First-principles data

Crystal  Case  Functional  Remark  ²⁹Si A-tensor principal component of least magnitude [MHz]  ²⁹Si hyperfine parameter A_2 (principal values ordered by magnitude) [MHz]  Largest-magnitude principal component of A(²⁹Si) [MHz]
4H-carborundum  S(C)–F(i), 4H polytype, charge 0, spin 1/2, on the hexagonal site of C, about Cs symmetry, nucleus: Si with 4 C at 1.88 to 1.89 Å, 2.73 Å from the atom with the most spin  HSE06  probably depends on the cell's size; the isotropic part lacks core polarization  0.67  7.09  7.12